DFT results

* Ga<sub>4</sub>SrO<sub>7</sub> [C2/c, #15], nitrogen interstitial: r²SCAN (remark: with one O atom pushed out of its site) binding energy (BE) of one additional N atom -3.43 eV, partial atomic volume of a single added N atom 6.4 Å3
* ZrLi<sub>2</sub>I<sub>6</sub> [R-3, #148], (0001) surface plane: HSE06, as a correction to r²SCAN+rVV10 IP_HSE06 6.59 eV, E<sub>vac</sub> − E<sub>CBM</sub> (HSE06, most stable face) 4.14 eV
* Sr3Pd4In4 [Immm], (121) surface: r²SCAN (remark: on (121), S next to Sr, H to Pd) r2SCAN final-state (FS) energy of H<sub>2</sub>S split into neighbouring adsorbates -1.47 eV
* CdBiSb [P1]: r²SCAN+rVV10 density ρ 8.49 g/cm³, E<sub>coh</sub> per atom 2.16 eV atom⁻¹, DOS at the Fermi level 0.37 per eV per atom
* RhBa<sub>4</sub> [Cmmm, #65]: r²SCAN+rVV10 density ρ 4.28 g/cm³, energy relative to the most stable decomposition products 5 meV atom⁻¹, E<sub>coh</sub> per atom 3.12 eV atom⁻¹, DOS at the Fermi level 0.76 per eV per atom
* Mo<sub>2</sub>MnS<sub>4</sub> [C2/m, #12]: HSE06 calculated E<sub>gap</sub> 1.0 eV
* GdIBr<sub>2</sub> [C2/m, #12]: r²SCAN+rVV10 shear modulus G 6 GPa, Young modulus 15 GPa
* Cs2SiF6 [Fm-3m]: r²SCAN+rVV10 magnetization M 0.0 μ_B/atom